Simulation summary

Formula	Symmetry	Case	Method	Remark	Result
β-silicon nitride	P6₃/m	O_N–Hᵢ center, N site surrounded by 3 Si atoms averaging 1.73 Å away, m_tot(q = -1) = 1 μB, m_tot(q = -2) = 0 μB, q = -2 not in its ground-state configuration	hybrid DFT (HSE06)	one charge is never the lowest (negative U); the pair isn't bound at some charges; such barriers missed their lab check, and real ones can be far lower	classical e⁻ capture barrier (CCD curve crossing, q_initial = -1) 0.30 eV
a-GaZnO (Ga:Zn = 1:1)	-	O vacancy holding one H (charge 0; as H on metal; the missing O was bonded to 1 Ga and 3 Zn; nearest metals Zn at 2.0 Å, Zn at 2.0 Å, Ga at 2.0 Å, Zn at 2.1 Å and Zn at 3.6 Å)	hybrid DFT (HSE06)	not checked against measurements; a learned potential made the glass	energy above the average of the two neighbouring charge states (positive values indicate a form that is never stable) 1.57 eV
Ti₂AlC	P6₃/mmc	point defect Crᵢ	RPBE on r²SCAN geometries	not checked against measurements	heat of solution of Cr from bulk chromium 2.10 eV
carbon-doped polar orthorhombic ZrO₂ (space group Pca2_1), C on 3.12% of anion sites, compensating V_O on 3.12% of O sites	-	stress-free Zr₃₂C₂O₆₀ supercell, lowest-barrier unconstrained polarization reversal pathway found in 32 f.u.	HSE06 on r²SCAN+rVV10 geometries	-	theoretical VBM–CBM gap (at the transition state) 2.93 eV
the reaction CH3OH* → CH3* + OH* on Ru(0001) precovered with 1.3 hfac per nm²	-	1.59 nm² cell, hfac: hexafluoroacetylacetonate	harmonic transition-state theory on optB88-vdW//rev-vdW-DF2	the same calculation in rev-vdW-DF2 missed its lab check on clean surfaces' barriers; the barrier may be too high, as the path starts above the reactants' lowest state	200 °C forward rate constant, log10(k/s⁻¹) -6.6; 300 °C forward rate constant, log10(k/s⁻¹) -3.0; 400 °C forward rate constant, log10(k/s⁻¹) -0.4; log10 of the reverse rate constant in s⁻¹ at 300 °C, per site at unit coverages -9.8; log10 of the reactive sticking coefficient at 300 °C, neglecting site blocking by the layer -9.5
Si(100)-(2×1), with one OH and one H on each dimer, and every OH on the same side of the row	-	Sn atom (in C6H18N3Sn; bonded to 3 N, and to O of the surface) of the adsorbed product of the step O-H* + Sn(NMe2)4 → O-Sn(NMe2)3* + HNMe2, coverage 0.85 per nm²	r²SCAN on r²SCAN+rVV10 geometries	the surface is metastable, as it has a lower form; the product may have lower forms	initial-state Bader charge of Sn (no core hole) 2.18 e
CoSi2	Fm-3m	randomly placed Co atoms on Si sites, 12.1 per 100 lattice sites, or 18% of the Si sites, begun with parallel moments, atoms at rest, averaged over directions, two spin channels in parallel	r²SCAN + Kubo-Greenwood on PBEsol geometries	spin mixing could raise it; this functional tends to overestimate metals' moments	electrical resistivity in the T → 0 limit 151 uOhm cm; specific residual resistivity of the defects ρ0/c 13 μΩ cm per % of sites
gas-phase ion-pair formation e⁻ + CoH(iPr-amd) → CoH⁻ + iPr-amd⁺ (rearranged) + e⁻	-	iPr-amd: N,N'-diisopropylacetamidinato	ωB97M-V//ωB97X-D3(BJ)	not checked against measurements; a ground state's spin is unsure	thermodynamic energy threshold E_thr at 0 K 8.54 eV
a-InZnO (In:Zn = 1:1)	-	In atom (bonded to 6 O; 4.00 Å from the defect) at an O vacancy holding one H (charge -1; as H on metal; the missing O was bonded to 1 In and 2 Zn; nearest metals Zn at 1.7 Å, Zn at 1.9 Å, In at 2.1 Å, Zn at 3.3 Å and Zn at 3.5 Å)	HSE06 on r²SCAN geometries	such values missed their lab check, which had only other elements; a learned potential made the glass; it may ionize in a larger cell; metals trap two of the electrons, and in HSE06 such forms are almost never as stable as charge +1; the sign means little, as η is near 1	quadrupole coupling constant C_Q of ¹¹⁵In -166 MHz
O vacancy near the interface of HfO2/SiO2 on Si(001) (model 2)	-	0.6 Å inside a-SiO₂, from interface 3, the second interface of SiO₂ with HfO₂, site with 1 Hf + 1 Si neighbours	HISS	one site in one model; a nearby site is lower; a lower state of another sort isn't counted; the same calculation in HSE06 missed its lab check	effective correlation energy U (negative for negative-U behavior), charge state +1 0.10 eV
OH-terminated amorphous InGaZnO₄ (6.9 OH nm⁻²)	-	band of the Mo-O stretch of O bonded to Mo (one mode per cell) at the reacting site after the step O-MoO2Cl* + H2O → O-MoO2(OH)* + HCl (earlier: MoO2Cl2 binds at O-H and loses Cl as HCl), simulation cell of 1.2 nm²	r²SCAN+rVV10	such values missed their lab check in r2SCAN+rVV10; one small patch, and a learned potential made the glass; the product may have lower forms	band position (harmonic approximation) 976 cm⁻¹; ω_harm (D in place of H) 977 cm⁻¹
amorphous In-Zn oxide (In:Zn = 1:2)	-	O atom (bonded to 1 In and 3 Zn; 3.24 Å from the defect) at interstitial H (charge -1; as H on metal; nearest metals Zn at 1.8 Å, In at 2.0 Å, Zn at 2.8 Å, Zn at 3.0 Å and In at 3.0 Å)	DFT (r2SCAN)	such values missed their lab check; a learned potential made the glass; usually not the lowest form at this charge	¹⁷O quadrupole coupling C_Q (eQV_zz/h) -1.77 MHz; asymmetry parameter η of the electric field gradient tensor 0.29